Simulation summary

SrAsF5 (space group Pbcm) by r2SCAN meta-GGA => E_f -3.09 eV atom⁻¹